Simulation summary

At the PBE level, the (1 0 0) surface plane of RhLaSi3 in No. 107 (6.4 Å thick) shows a work function Φ of 3.88 eV.
Experiment gives MnNi3 (Pm-3m) a saturation moment per atom of 1.1 μB (Cu3Au type, 0 K, ordered state). At the PBEsol level, L12 MnNi3 shows a total magnetic moment per atom of 1.15 μ_B/atom.
At the PBEsol level, Ni2PdPtSiGe3 in No. 6 shows a mean separation ⟨d⟩ between silicon and its 8 closest neighbors of 2.530 Å and a mean separation ⟨d⟩ between germanium and its 8 closest neighbors of 2.588 Å.
At the PBEsol level, PtGeO3 in Cc shows a lattice parameter a of 4.373 Å, a b of 11.74 Å, a c of 5.051 Å, a D_calc of 8.929 g/cm³, an avg. NN distance r_NN of 1.919 Å and a β (conventional cell) of 115.0 °.
According to vdW-DF-cx, a two-dimensional crystal of γ-In2S3 (1L) has an ionization potential of 6.93 eV.
According to PBEsol, germanium replacing silicon (site 1 of 2) in PdPtSi2 in No. 11 (25% Ge doping) has an electronic DOS in a window of about ±0.4 eV centered on the Fermi energy of 0.257 states/eV per atom.
At the PBE+D3(BJ) level, a two-dimensional crystal of Sn2HfS5Se in No. 8 (1L) shows an avg. NN distance r_NN of 2.581 Å, an out-of-plane distance between the outermost atoms of 3.142 Å, a lattice parameter a of 3.669 Å and a b of 19.17 Å.
At the PBEsol level, the (0 1 0) surface plane of GaInSb2 in No. 8 (14.1 Å thick) shows an avg. NN distance r_NN of 2.857 Å, a film thickness (nucleus to nucleus) of 11.98 Å and a minimum nearest-neighbour distance of 2.766 Å.
At the PBEsol level, the (1 0 0) surface plane of Pt3Ta in No. 59 (9.1 Å thick) shows a work function Φ of 5.14 eV.
According to AM05, CuZnAl4 in I422 has an electronic DOS in a window of about ±0.2 eV centered on the Fermi energy of 0.276 states/eV per atom, an isotropic shear modulus μ (Hill approximation) of 56.19 GPa, a Hill Young's modulus E_H of 142.2 GPa, a c11 of 184.3 GPa, a c12 of 65.50 GPa and a c13 of 52.49 GPa.
At the HSE06@PBE level, a neutral missing oxygen atom (next to 1 Al) in AlGaIn2O6 in No. 187 (30-atom host supercell) shows a theoretical width of the largest electronic gap close to E_F of 1.796 eV and a theoretical E_gap (HOMO-LUMO) of 1.175 eV.
According to HSE06, a two-dimensional crystal of Ge2TeSe has an electron affinity (EA) of 3.25 eV.